DFT results

With rev-vdW-DF2, we obtain for Pb2Se3 (R-3c) (+1% biaxial strain in the (0001) plane, other dimensions held) a near-Fermi-level density of states (DOS, window half-width ≈ 0.2 eV) of 0.984 states/eV per atom, an E_strain of 1.607 meV per atom and an average in-plane stress (tensile positive) of 0.860 GPa.